DFT results

Mg₂HfTiO₆ [R3]; AM05 (remark: doubtful: it includes the strain energy of another functional's geometry); formation energy per atom: -3.00 eV/atom
HfRuFe₄ [F4̄3m]; PBEsol+DMFT; theoretical VBM–CBM gap: 0.00 eV
double perovskite Ba₂YSbO₆; SevenNet-l3i5+D3(BJ) (machine-learned potential); V/N: 15.2 A^3/atom
TiNbCu₄ [Immm]; r²SCAN+D3(BJ)-ATM; D(E) averaged from about 0.4 eV below to about 0.4 eV above EF: 0.441 states/eV per atom
Cs₂CdS₂ [Ibam]; r²SCAN+D3(BJ)-ATM; V/N: 34.6 A^3/atom
TiTa7 [P4/mmm]; r²SCAN; lattice constant a: 4.672 angstrom; c-axis length: 6.564 angstrom; crystal density: 15.24 g/cm3; average nearest-neighbor distance: 2.853 angstrom
B2 ZnMn [Pm-3m], on the lattice of TaMn; LAK; magnetization M: 1.91 μB/atom
YHOSe [P2₁/m]; evGW@r²SCAN; theoretical lowest direct band-gap energy E_dir: 4.906 eV
Ni₃O₈ [R3̄]; HSE (remark: not the ground state); formation energy per atom: -0.54 eV/atom
InGa2P2Sb [Imm2], -1.5% uniaxial strain along [010]; r²SCAN; V/N: 24.5 A^3/atom
Ga₆P₃Sb₂As [Cm]; PET-MAD-S 1.6 (machine-learned potential); G_VRH: 41.33 GPa; Young's modulus (Voigt–Reuss–Hill average): 102.2 GPa; maximum zone-centre phonon frequency ω_max of the modelled cell: 356.3 cm⁻¹; alloy formation enthalpy from the Cm parent compounds Ga₂PAs and Ga₂PSb: 1.582 meV per atom; ν_VRH: 0.236; calculated Vickers hardness (empirical relation): 6.241 GPa
Sc₄Au₃Al [R3̄m], at 3 GPa; GGA-PBEsol; D(E) averaged from about 0.2 eV below to about 0.2 eV above EF: 0.721 states/eV per atom